At the r2SCAN+rVV10 level, one Ar atom in MgAl<sub>2</sub>O<sub>4</sub> (amorphous) (lowest-energy site in one cell, centered 2.61 Å from the nearest atom of the pristine glass, shortest contact Ar–O 2.78 Å) (remark: not checked against measurements; a learned potential made the glass) shows an E<sub>sol</sub> (vs. free gas, < 0 if bound) of 0.53 eV and a zero-point correction to the dissolution energy of 0.03 eV.

At the PBE0-D3(BJ)//ωB97X-D3(BJ) level, the gas-phase dissociation Co(CO)(NO)(py) → Co(CO)(NO) + pyridine (py: pyridine) (remark: not checked against measurements) shows a bond dissociation energy D_0 of 1.29 eV.

According to rev-vdW-DF2, an ordered monolayer of the carboxylic acid C12H25NO2 (R-COOH → RCOO* + H*, R = 11-aminoundecyl, H* on a surface anion) on bare GaN(10-10) surface (areal density 2.43 nm⁻², 2-molecule supercell) (remark: this kind of calculation missed its lab check) has a coating thickness t (highest atom of the surface before coating to highest atom of the monolayer, H ignored) of 8.5 angstrom.

At the PBEsol on HSE06 geometries level, the O-C pair (O<sub>N</sub>–C<sub>N</sub>) in w-AlN (charge -1, spin 1/2, about Cs symmetry, nucleus: Al with 3 N at 1.90 to 1.95 Å and 1 O at 2.02 Å, with the most spin, mean of 2 alike) (remark: this charge is never the stable one) shows an e²qQ/h of ²⁷Al of 8.03 MHz and a local spin population from Voronoi analysis of 0.176 electrons.

At the r2SCAN level, migration of the O interstitial in Ta<sub>4</sub>N<sub>5</sub> (No. 87) (remark: not checked against measurements) shows an activation energy for migration along [001] neglecting zero-point energy of 2.01 eV and a [001] migration barrier ΔE<sub>mig</sub> including zero-point vibrational energy (ZPVE) of 1.98 eV.

At the optB86b-vdW level, a parallel bilayer of Sb2Te3 in AbCaB AbCaB stacking (site order: bottom to top, uppercase = anion) (remark: not checked against measurements; sensitive to the choice of valence shells) shows an energy relative to AbCaB CaBcA stacking of 47.77 meV per unit cell and an interlayer spacing d (between the facing atomic planes) of 3.057 angstrom.

According to r2SCAN ΔSCF, Cl on O's site next to a vacancy of Cu in Cu2O (Pn-3m) (charge 0, atom: Cl with 3 Cu at 2.15 Å, part of the defect) (remark: such values missed their lab check, which had only other elements) has a Cl 2p core-level shift with respect to Cl_O in the +1 charge state of -1.56 eV, a Cl 2p BE shift due to initial-state effects, relative to the Cl-on-O defect at q = +1 of -1.58 eV and a final-state component of the Cl 2p CLS (vs. Cl_O with q = +1) of 0.02 eV.

According to LAK on r2SCAN geometries, an O atom (bonded to 1 In and 2 Ga at 1.84 to 2.15 Å) in amorphous In-Ga-O with In:Ga = 1:5 (melt-quench model no. 8, without defects) (remark: such values missed their lab check; a learned potential made the glass; the sign means little, as η is near 1) has a ¹⁷O quadrupolar coupling constant C_Q of -4.52 MHz.

According to ωB97M-V/SMD//B3LYP-D4, the first transition state in the aqueous cleavage of the Si-Si bond of SiH2-Si on an edge of a ten-atom cage cut from silicon and capped with H, as on a (100) face (a cluster model of silicon) by HF2⁻ with NH4⁺ (3 further explicit waters, etchant at 1 mol/L, its parts already together, associative path; at this point: Si-F forms and 2 H transfers) has a Si–Si(leaving group) Wiberg bond index of 0.85, an IAO partial charge of the central Si of 0.44 e, an IAO charge on the leaving Si of -0.06 e and a Wiberg index of the developing Si···F bond of 0.19.

According to G0W0@ωB97X-D3(BJ)//ωB97X-D3(BJ), gaseous CF3CHFCHF2 (name: 1,1,1,2,3,3-hexafluoropropane) (remark: not checked against measurements) has an ionization energy of occupied level 10, counted from the highest, degenerate levels grouped of 20.1 eV, an ionization energy of occupied level 11, counted from the highest, degenerate levels grouped of 21.0 eV, an ionization energy of occupied level 12, counted from the highest, degenerate levels grouped of 21.0 eV, an ionization energy of occupied level 13, counted from the highest, degenerate levels grouped of 22.9 eV, an ionization energy of occupied level 14, counted from the highest, degenerate levels grouped of 24.4 eV and an ionization energy of occupied level 15, counted from the highest, degenerate levels grouped of 26.9 eV.

According to r2SCAN+rVV10//rev-vdW-DF2, atomic N coadsorbed with 9.8 preadsorbed CO per nm² on Ru(0001) (slab area 1.02 × 10⁻¹⁴ cm² per cell) (remark: the same calculation in rev-vdW-DF2 missed its lab check on clean surfaces) has a formation energy relative to NH<sub>3</sub>(g) and H<sub>2</sub>(g) of 0.25 eV and an E<sub>ads</sub> − E<sub>ads</sub>(clean surface), positive if weaker of 0.63 eV.

According to r2SCAN, migration of the Ge interstitial in Ni<sub>3</sub>Si (No. 221) has a q<sub>Bader</sub>(Ge) at the transition state of -0.05 e, a transition-state germanium magnetic moment of 0 μB, a relaxation volume at the saddle point of 24.5 Å3, a nearest germanium-nickel distance at the transition state of 2.10 angstrom and a nearest germanium-silicon distance at the transition state of 2.34 angstrom.

According to LAK on r2SCAN geometries, β-Ga2O3 (C2/m) with Pb on 1.67% of the Ga sites (6.3×10²⁰ cm⁻³) (periodic array of neutral dopants, site beside 6 O, at the undoped r2SCAN lattice, site symmetry m, no spin-orbit coupling) (remark: not checked against measurements; another form is close in energy, and other methods may prefer it) has a ratio of doped to pristine conduction band velocity where E<sub>F</sub> would lie with one electron per dopant, corrected for the array's zone folding of 0.94, a Bloch character of the unfolded conduction band at the filling level for one electron per dopant atom of 84 %, a Pb-projected weight of the conduction band at the E<sub>F</sub> expected for one electron per dopant of 3.0 % and a projected weight of the undoped conduction band on the atom to be replaced, at the level one electron per dopant would reach of 0.9 %.

According to RPBE on r2SCAN geometries, vacancy-assisted Nb migration in IrAl (No. 221) (substitutional on the Al site, paired with V_Al) (remark: the same calculation in r2SCAN missed its lab check; may not be converged with the cell's size) has an activation energy of diffusion at a fixed vacancy concentration of 2.99 eV.

According to rev-vdW-DF2, atomic Cu adsorbed on Al-terminated θ-CuAl2(001) precovered with 5.5 Cu per nm² (1.46 nm² cell) (remark: this method missed its lab check on clean surfaces; the surface itself rearranges; an adsorbed state may be short-lived; the layer has a lower arrangement that the search missed) has a formation energy relative to Cu(s) of -0.28 eV and an E<sub>ads</sub> − E<sub>ads</sub>(clean surface), positive if weaker of -0.67 eV.

At the ωB97M-V/SMD//B3LYP-D4 with 12 explicit outer waters level, [In(C<sub>5</sub>H<sub>7</sub>O<sub>2</sub>)<sub>2</sub>(H<sub>2</sub>O)<sub>2</sub>]+ in water (octahedral, singlet, ligand bound by 4 carbonyl O; ligand, in any protonation state: acetylacetonate) shows a summed IAO partial charge of the outer waters of 0.20 e.

According to a collision-limit estimate on CCSD(T)//PBE0-D3(BJ), the gas-phase reaction LaCp2Br → LaCp2 + Br (remark: not checked against measurements; a large T1 diagnostic) has a maximum possible log10 k∞ at 200 °C, k∞ in s⁻¹ of -35.2, a maximum possible log10 k∞ at 300 °C, k∞ in s⁻¹ of -26.1 and a maximum possible log10 k∞ at 400 °C, k∞ in s⁻¹ of -19.7.

According to HSE06, interstitial As in galena (PbS) (Fm-3m) (remark: the guest may have taken a host atom's site) has a d<sub>min</sub>(As–S), q = +3 of 2.22 angstrom.

At the RPBE on r2SCAN geometries level, Cd dissolved in TaN (No. 187) (chemical-potential range limited by precipitation of the pure elements or by vacancies forming spontaneously, without other compounds as competing phases) (remark: the same calculation in r2SCAN missed its lab check; a structure wasn't relaxed in its final electronic state; may not be converged with the cell's size; this route is in doubt) shows an activation energy for N-vacancy-mediated diffusion at equilibrium under Ta-rich conditions, referenced to the most stable site of 10.51 eV and an equilibrium activation energy for diffusion by the N vacancy mechanism, relative to its most stable site (N-rich limit) of 16.18 eV.

At the PBEsol ΔSCF on HSE06 geometries level, a Ga atom (bonded to 3 N at 1.85 to 1.87 Å; 2.4 Å from the defect's centre; 1.8 Å into the GaN from the interface at the N face (000-1) of GaN) at an N vacancy (charge +3; 0.9 Å into the GaN from the interface at the N face (000-1) of GaN) in a stack of Al2O3 on GaN(0001) (remark: atoms' shifts narrowly missed their lab check; one small model of the interface; the glass has partly ordered; a final state kept from drawing electrons into an empty level) shows a Ga 2p chemical shift relative to the same atom in the absence of the defect of 1.83 eV, a Ga 2p ΔBE, initial-state part (with defect minus without, same atom) of 2.02 eV and a Ga 2p ΔBE, final-state part (with defect minus without, same atom) of -0.19 eV.

According to LAK with a full core hole on r2SCAN geometries, an O atom (neighbours In at 2.06 Å (which has 5 O), In at 2.09 Å (5 O), In at 2.13 Å (6 O)) in amorphous InGaZnO<sub>4</sub> with a low mass density of 4.75 g cm⁻³ (defect-free, quenched sample 3, rearranged to a lower-energy structure, broadened by 1 eV, energy axis aligned to the experimental ZnO peak) (remark: not checked against measurements; a learned potential made the glass) has an O K-edge absorption cross section at the 1st of 3 peaks of 0.98 Mb, an oxygen K-edge photoabsorption cross section at peak 2 of 3 of 0.54 Mb and an O K-edge NEXAFS cross section at the 3rd of 3 maxima of 0.67 Mb.

According to PW6B95-D3(BJ)//ωB97X-D3(BJ), the gas-phase insertion Ti(N(CH3)2)2Cl2 + SiCl2 → Ti(N(CH3)2)2(SiCl3)Cl (remark: the same calculation in ωB97M-V missed its lab check on transition metals' reaction enthalpies) has an enthalpy change from reactants to products at 298 K of -90.4 kJ mol⁻¹.

At the PBEsol level, the band of the rock of CH3 bonded to Ir (2 modes per cell) at the reacting site before the step Me* → CH2* + H* (earlier: Me is adsorbed alone) on clean (111) surface of iridium (computational cell 1.0 nm² in area) (remark: not checked against measurements) shows a per-cell infrared absorption intensity for light polarized normal to the surface of 0.0 km/mol.

According to r2SCAN, a free-standing 1.16 nm thick (0001) film of Ti (P63/mmc) (5 atomic layers, 300 K, current along [1-100]) (remark: not checked against measurements; magnetic here, unlike the bulk, perhaps spuriously; functionals differ widely on its moments) has a Sharvin conductance per unit width with E<sub>F</sub> shifted by -0.2 eV of 7.08 G₀/nm, a Sharvin conductance per unit width with E<sub>F</sub> shifted by -0.1 eV of 7.20 G₀/nm, a Sharvin conductance per unit width with E<sub>F</sub> shifted by +0.1 eV of 8.40 G₀/nm and a Sharvin conductance per unit width with E<sub>F</sub> shifted by +0.2 eV of 11.3 G₀/nm.